Calculated properties

SrFe2ZrO6 (R32) | CHGNet 0.3.0 (machine-learned potential) | volume 11.8 Å³ per atom
orthorhombic InGaAlP3 (indium gallium aluminum phosphide) (Imm2) | GGA-PBE | hole mass (harmonic mean over directions) 0.242 m_e | shear modulus (Hill average) 41.98 GPa | Young's modulus (Hill average) 105.3 GPa | Poisson's ratio (Hill average) 0.255 | Vickers hardness (empirical estimate) 6.339 GPa